Calculated properties

Calculations on an interstitial O atom near the interface of a HfSiO4 layer on Si(001) (0.8 Å into the amorphous HfSiO4 from interface 2, the lower (001) face of Si against HfSiO4, bonded to 2 Hf at charge 0, bonded to 1 Hf + 1 Si at charge -2, Fermi level at the VBM of Si, against O2 molecules) with HISS (remark: one site in one model; the defect moves or rebonds away from this site; its depth differs with its charge; not checked against measurements) yield a formation energy (q = -2) of -1.17 eV.
With r2SCAN+rVV10, we obtain for the etch step (*O)3SiCl + Cl2(g) → (*O)2SiCl2 + *OCl (Cl2 breaking the Si-O back bond) on (101) face of low cristobalite (SiO2) bearing 4.9 Cl atoms per nm² (1.63 nm² cell) a Si-Cl distance at the transition state (a bond that the reaction forms) of 2.68 Å, a O-Cl distance at the transition state (a bond that the reaction forms) of 1.85 Å, a TS bond distance of the Cl–Cl bond cleaved in the reaction of 2.31 Å and a scissile Si–O bond length in the transition structure of 2.95 Å.
With optB88-vdW//rev-vdW-DF2, we obtain for CH3CH(CH3)OH* dissociation to CH3CH(CH3)O* + H* on CO/Mo(110) with 10.7 CO species/nm² (1.12 nm² cell) (remark: the same calculation in rev-vdW-DF2 missed its lab check on clean surfaces' barriers; it binds differently on the clean surface) a change in apparent activation energy relative to the clean surface, both measured from the gas phase of 1.43 eV.
Calculations on Pt on Y's site in YAl3N4 (Cm) (an ordered alloy) with DFT-HSE06 yield a photoluminescence linewidth at 300 K for recombination of a valence-band hole with the defect in charge state -1 of 0.50 eV.